DFT results

tetragonal LiCd2AlSe4 (lithium cadmium aluminum selenide) in I-4, tetragonal | DFT (LDA) | volume: 24.3 Å3/atom